First-principles data

MoZr5 [P4/mmm, no. 123], (101) facet, 12.7 Å thick film by LDA (remark: doubtful: the cells may differ in a second way, such as a distortion that only some of them made, so their differences needn't come from the stated change) → N(E) within ~0.2 eV of EF 1.286 states/eV per atom
rock salt americium monophosphide, (110) facet, 6.0 Å thick film by PBEsol+D4 → N(E) within ~0.2 eV of EF 1.387 states/eV per atom, spin polarisation of the electronic states near the Fermi level 81.93 %, max. atomic spin moment ms 5.979 μ_B